DFT results

formula  space group  system  method  calculated band gap Eg [eV]  lab value
AgInTe2 (silver indium ditelluride)  R3m  (11-20) slab, thickness t = 7.0 Å  DFT-LDA  0.46  bulk AgInTe2 (chalcopyrite, I-42d): band gap 0.97 eV (300 K)
TaNbW2S8  P1  -  optB88-vdW  0.00  -